DFT results

crystal; symmetry; case; method; remark; result
BaTl4; C2/m; r2SCAN structure, axes b < c < a; r2SCAN + Boltzmann transport with a constant mean free path; "this method missed its lab check; the bands' parts of the mean Hall coefficient nearly cancel, so unequal scattering could change even its sign"; "apparent carrier density from the size of the mean Hall coefficient at 295 K 1.22 ×10²² cm⁻³; Hall mobility at 295 K per nm of mean free path 1.88 cm²/(V s)"
the reaction SiH3Br* → SiH2Br* + H* on Si-terminated C54-TiSi2(111); -; -; optB88-vdW//rev-vdW-DF2; "the same calculation in rev-vdW-DF2 missed its lab check; a pose with a barely broken bond is lower; the saddle is mainly another motion than the bond's breaking"; activation barrier from the adsorbed reactant 0.22 eV
Ir(111), with a quarter layer of O in fcc hollows (2×2); -; "surface Ir atom (bonded to H and 9 Ir; 1.2 Å below the adsorbate-free surface's top heavy atom) beside intact adsorbed SiMe3(NMe2), coverage 0.98 per nm²"; RPBE ΔSCF on r2SCAN+rVV10 geometries; "its lab check passed, but had no case like this; at best metastable, as a reacted form is lower"; "core-level Ir 4f7/2 binding energy (from the Fermi level, calibrated to one measured line) 60.33 eV; core-level Ir 4f7/2 binding-energy shift (relative to the substrate's own line) -0.48 eV"
clean (001) surface of silicon with 2×1 periodicity; -; reaction H2O(g) → OH* + H* (dissociative adsorption) at the two atoms of one dimer (bare Si and bare Si), periodic surface cell, 2.36 nm²; transition-state theory on RPBE//r2SCAN+rVV10; r2SCAN+rVV10 missed its lab check on barriers; log10 of the rate constant of crossing the barrier in s⁻¹ (from the adsorbed state, 1000 °C) 11.6
additional copper atom in the amorphous La₂Hf₂O₇ matrix; -; net charge 0, mean of the cells; HSE06 on r2SCAN geometries; "not checked against measurements; a learned potential made the glass; charge or spin leaves the guest in some cells"; barrier to migrate 10 Å from its lowest site 1.53 eV
(0001)-oriented β-Si₃N₄ with 6.0 NH₂ and 6.0 NH surface species per nm²; -; "band of the rock of CH3 bonded to N (the 3rd highest in wavenumber of 4 such; one mode per cell) at the reacting site after the step N-H* + SiMe2(NMe2)2 → N-SiMe2(NMe2)* + HNMe2, supercell cross-section 1.5 nm²"; r2SCAN+rVV10; "not checked against measurements; the product may have lower forms"; infrared intensity (per cell, field normal to the surface) 0.1 km/mol
fragmentation of surface-bound Al(CH₃)₃ into surface-bound Al(CH₃)₂ and CH₃ on NiAl(110) with Al/Ni termination and a pre-existing Ni adlayer of 22.4 atoms nm⁻²; -; cell cross-section 0.94 nm^2; harmonic transition-state theory on RPBE//rev-vdW-DF2; "the surface itself rearranges; the program warned about an electronic state; the layer rearranges into a higher form than its reference, and a lower one may exist; an adsorbed state may be short-lived; may be too fast, as any rise to the separated fragments isn't counted"; "log10 of the forward rate constant in s⁻¹ (200 °C) 4.8; log10 of the forward rate constant in s⁻¹ (300 °C) 6.2; log10 of the forward rate constant in s⁻¹ (400 °C) 7.2"
InGaZnO4; P2/m; Mn on Ga's site, Ga and Zn ordered in rows, charge +1, spin 3/2, about Cs symmetry, nucleus: Mn with 5 O at 1.78 to 2.02 Å, part of the defect and with the most spin; HSE06; not checked against measurements; "quadrupole coupling eQVzz/h of ⁵⁵Mn 40.2 MHz; field-gradient asymmetry η 0.50"
water-induced Si–Si bond scission in the Si(SiH₃)₂(OH)-SiH₃ cluster model of silicon in aqueous solution; -; 2 further explicit waters, in pure water, a second alternative to the lowest path found, direct path with no adduct; DLPNO-CCSD(T)/CBS//B3LYP-D4 plus ωB97M-V/SMD solvation; this method missed its lab check; Gibbs energy barrier at 25 °C (largest rise from the reactants or any minimum reached first) 137.1 kJ/mol
amorphous indium gallium oxide with an atomic In:Ga ratio of 2:1; -; O atom (bonded to 2 In and 1 Ga at 1.88 to 2.14 Å), sample 2, generated by quenching, no defect introduced; HSE06 on r2SCAN geometries; "such values missed their lab check; a learned potential made the glass"; quadrupole coupling C_Q of ¹⁷O 6.22 MHz
Ru (0001), bare; -; "MoO2Cl2 adsorbed on a full inhibitor layer of butylphosphonic acid (bound by BuPO3H2 → PC4H10O3* + ½ H2; 5.7 per nm²), less one molecule per cell,, simulation cell cross-section 1.57 nm²"; r2SCAN+rVV10; the reference layer relaxed to a lower form; "shortest distance from the molecule's Mo to an inhibitor's O 2.21 Å; shortest distance from the molecule's O to the surface's Ru 1.98 Å; height of the precursor's Mo above the undisturbed layer's top heavy atom -5.9 Å; net Bader charge of the adsorbed molecule -0.72 e"
H–Ge(100)(2×1) with one Ge–H bond per dimer atom; -; band of the Ge-H stretch of GeH bonded to three Ge (3 modes per cell) at the reacting site after the step Ge-H* + Hf(NMe2)4 → Ge-Hf(NMe2)3* + HNMe2, supercell cross-section 1.3 nm²; r2SCAN+rVV10; the product may have lower forms; "harmonic wavenumber (intensity-weighted mean) 2027 cm-1; anharmonic wavenumber (Morse estimate) 1944 cm-1; harmonic wavenumber with D in place of H 1443 cm-1"
the gas-phase reaction In(NHMe)3 → In(NHMe)2 + NHMe; -; -; r2SCAN-D4//PBE0-D3(BJ); not checked against measurements; bond dissociation enthalpy at 298 K 221.8 kJ/mol
the gas-phase ligand exchange Si(CH3)3(N(CH3)2) + SiH2Cl2 → SiCl(CH3)2(N(CH3)2) + SiH2ClCH3; -; -; ωB97M-V//ωB97X-D3(BJ); -; "Eckart tunneling factor at the highest transition state (100 °C) 1; Eckart tunneling factor at the highest transition state (200 °C) 1; Eckart tunneling factor at the highest transition state (300 °C) 1; Eckart tunneling factor at the highest transition state (400 °C) 1"
bare (111)-oriented rhodium surface; -; C atom (bonded to H and 2 O) of intact adsorbed HCOOH, surface concentration Γ = 1.01 nm⁻²; RPBE ΔSCF on r2SCAN+rVV10 geometries; "not checked against measurements; at best metastable, as a reacted form is lower"; core-level C 1s binding-energy shift (relative to C bonded to H and 2 O in gaseous HCOOH, after adding the adsorbate-free surface's work function) -3.18 eV
cubic CaF₂; -; titanium interstitial (Tiᵢ); DD-RSH-CAM; "a lower state may be missing; a further charge may be stable; this method missed its lab check"; lowest stable charge 0.00 e
reaction Ru(C6H6)* → Ru* + C6H6* on Ru/Si-terminated CsCl-type RuSi(110); -; -; harmonic transition-state theory on RPBE//rev-vdW-DF2; only an estimate, as no saddle converged; "log10 of the forward rate constant in s⁻¹ (200 °C) -9.1; log10 of the forward rate constant in s⁻¹ (300 °C) -5.2; log10 of the forward rate constant in s⁻¹ (400 °C) -2.5; log10 of the backward rate constant in s⁻¹ (300 °C, per site at unit coverages) 13.1"
the gas-phase ion-pair formation e⁻ + Mo(O)HCl → Mo(O)H⁺ + Cl⁻ + e⁻; -; -; r2SCAN-D4//ωB97X-D3(BJ); not checked against measurements; thermochemical threshold energy at 0 K 9.16 eV
1,2,4-triazole adsorbed on amorphous SiO2 with 4.1 F per nm²; -; adsorbed as the whole molecule, 0.69 per square nanometre; r2SCAN+rVV10; "one small patch, and a learned potential made the glass; the surface is metastable, as it has a lower form"; "deformation energy of the surface 1.13 eV; deformation energy of the adsorbate 0.04 eV; interaction energy of the deformed adsorbate and surface -1.81 eV; nonlocal dispersion term of the adsorption energy -0.24 eV"
hafnon (HfSiO₄); -; vacant silicon site (Va_Si), charge state -3, total spin 1/2, point group approx. Cs; r2SCAN on HSE06 geometries; this charge is never the stable one; "net spin on all the Hf atoms -0.01 electrons; net spin on all the O atoms 1.00 electrons; net spin on all the Si atoms 0.01 electrons"
(La, Ta) co-doped rutile TiO₂ with 1 La and 1 Ta on Ti sites in 8 formula units; -; relaxed to zero stress, lowest-energy configuration sampled, SG P1; r2SCAN+rVV10; "not checked against measurements; the rutile cell is partly reconstructed"; "share of O in the valence band edge 0.98; share of Ti in the conduction band edge 0.92"
gas-phase dissociation TaMeCl3 → TaCl3 + CH3; -; -; CCSD(T)//ωB97X-D3(BJ); "not checked against measurements; a ground state's spin is unsure"; bond dissociation energy at 0 K 2.75 eV
Ru₂Al₃; I4/mmm, no. 139; site-exchange disorder, long-range order parameter S = 0.50, with 1 fully ordered and 0 fully disordered; r2SCAN on PBEsol geometries; "run without spin, though such a defect may be magnetic; a cell changed shape, which a film might not allow"; "rough share of the projected density of states at the Fermi level (on Al) 5 %; rough share of the projected density of states at the Fermi level (on Ru) 95 %"
breaking of the Si-N bond of the SiN_x model cluster Si(NHSiH₃)₂F-NHSiH₃ by the HF/H₃O⁺ pair in water; -; microsolvated by 3 additional H2O, c(preassociated etchant) = 1 mol/L, associative path; LC-ωPBE-D3(BJ)/SMD//B3LYP-D4; "this method missed its lab check; in ωB97M-V/SMD it lies below a neighboring minimum, so is no barrier from that side"; Gibbs energy of the fourth transition state relative to the separated reactants (H transfer, 25 °C) -43.5 kJ/mol